Simulation summary

## MAX-phase InNZr₂, phosphorus incorporated on the nitrogen sublattice (PN), x_P = 12.5%
HSE06 results
average DOS within approximately ±0.4 eV of the Fermi level: 0.335 states/eV per atom

## orthorhombic AlAs₄In₃ (Amm2, No. 38), magnesium incorporated on the indium sublattice (MgIn) (site 1 of 2), 1/12 substitution
GGA-PBEsol results
energy of substitution: 0.0 eV

## trigonal Pb₆STe₅ (P3̄m1, No. 164)
HSE06 results
calculated band gap: 1.0 eV

## triclinic Mg₂O₂S₃Zn₃ (P1, No. 1)
r²SCAN results
Hill shear modulus: 34.03 GPa
Young's modulus (Voigt–Reuss–Hill average): 90.76 GPa
E_mix (ref. Mg₂Zn₃O₅ and Mg₂Zn₃S₅, both C2): 30.07 meV/atom
νH: 0.334
aggregate compressional wave velocity VP: 6.025 km s⁻¹
vt (polycrystal): 3.010 km s⁻¹

## (001)-oriented monoclinic IrO₄Ta surface (C2/m, No. 12), film 12.7 angstroms in thickness
r²SCAN results
electron affinity χ: 3.8 eV

## Pt5Zn4Ga (P4/mmm), (101) surface, 8.4 Å film
r2SCAN+SOC results
remark: doubtful: the cells may differ in a second way, such as a distortion that only some of them made, so their differences needn't come from the stated change
work function: 4.9 eV

## orthorhombic CoGe₄Mo (Pmc2₁, No. 26), neutral molybdenum interstitial (Moᵢ), cell size N_atoms = 24
LDA results
average DOS within approximately ±0.4 eV of the Fermi level: 0.432 states/eV per atom

## monoclinic CuO₄S (P2₁/m, No. 11), free-standing 2D crystal, 1 ML
r2SCAN+D3(BJ) results
remark: not the ground state
avg. NN distance rNN: 1.565 angstrom
vertical height h between the lowest and highest atoms: 2.982 angstrom
unit-cell parameter a: 4.721 angstrom
unit-cell edge length b: 6.712 angstrom

## tetragonal CuNaS₄SnZn (I4̄, No. 82)
HSE06 results
electron effective mass: 0.23 mₑ

## monoclinic O₆SrV₂ (C2/m, No. 12), silver incorporated on the strontium sublattice (Ag_Sr), 1/6 substitution
r2SCAN+D3(BJ) results
calculated maximum gap around the Fermi energy: 1.890 eV
calculated HOMO-LUMO energy gap ΔEHL: 0.687 eV

## ZnV2O4 (I41/amd), Cr substituting for V, 1 in 8
r²SCAN results
remark: doubtful: the run may have ended in a false, metastable or unconverged electronic or spin state
energy of substitution: 0.2 eV

## tetragonal CdGeIn₂Se₄ (I4̄2m, No. 121)
HSE06 results
D_calc: 5.506 g/cc
avg. NN distance rNN: 2.659 angstrom
unit-cell parameter a: 8.107 angstrom
c: 6.705 angstrom
average distance from In to its 10 nearest neighbors: 3.445 angstrom

## monoclinic Ni₇Zn₃ (C2/m, No. 12), aluminum incorporated on the nickel sublattice (AlNi) (site 2 of 4), x_Al = 14.3%
optB88-vdW results
average DOS within approximately ±0.4 eV of the Fermi level: 0.849 states/eV per atom
M_tot per cell: 0.002 μ_B
highest spin magnetic moment among all atomic sites: 0.001 μ_B

## cubic RhScZn₄ (F4̄3m, No. 216), niobium incorporated on the scandium sublattice (NbSc), 1/4 substitution
r²SCAN results
unit-cell parameter a: 7.002 angstrom
doped-site bond distance d_avg, averaged over the 16 nearest neighbours: 2.920 angstrom
volume change per atom: -0.234 %

## cubic BaKSb (F4̄3m, No. 216)
LDA results
remark: doubtful: it includes the strain energy of another functional's geometry
formation energy from the elements: -0.8 eV per atom

## (110)-oriented cubic MgRh₂Si surface (Fm3̄m, No. 225), film 8.4 angstroms in thickness
GGA-PBEsol results
average DOS within approximately ±0.2 eV of the Fermi level: 0.456 states/eV per atom